{"compound": "adsorbed AlF₂I on Al-terminated NiAl(100)", "method": "r2SCAN+rVV10//rev-vdW-DF2", "remark": "the same calculation in rev-vdW-DF2 missed its lab check on binding energies", "harmonic ΔG_ads at 200 °C, 10 Pa [eV]": -1.84, "harmonic ΔG_ads at 300 °C, 10 Pa [eV]": -1.57, "harmonic ΔG_ads at 400 °C, 10 Pa [eV]": -1.31}
{"compound": "C₆H₆ on the (100) surface of rhodium", "method": "optB88-vdW//rev-vdW-DF2", "remark": "the same calculation in rev-vdW-DF2 missed its lab check on binding energies", "harmonic ΔG_ads at 200 °C, 10 Pa [eV]": -1.53, "harmonic ΔG_ads at 300 °C, 10 Pa [eV]": -1.27, "harmonic ΔG_ads at 400 °C, 10 Pa [eV]": -1.02}
{"compound": "CH₃C(CH₂)NH₂ on the (111) surface of platinum", "method": "rev-vdW-DF2", "remark": "this method missed its lab check on binding energies", "harmonic ΔG_ads at 200 °C, 10 Pa [eV]": -0.56, "harmonic ΔG_ads at 300 °C, 10 Pa [eV]": -0.25, "harmonic ΔG_ads at 400 °C, 10 Pa [eV]": 0.05}
{"compound": "SiFI₃ on the Co/Si-terminated (110) surface of CoSi₂", "method": "rev-vdW-DF2", "remark": "this method missed its lab check on binding energies", "harmonic ΔG_ads at 200 °C, 10 Pa [eV]": 0.31, "harmonic ΔG_ads at 300 °C, 10 Pa [eV]": 0.57, "harmonic ΔG_ads at 400 °C, 10 Pa [eV]": 0.84}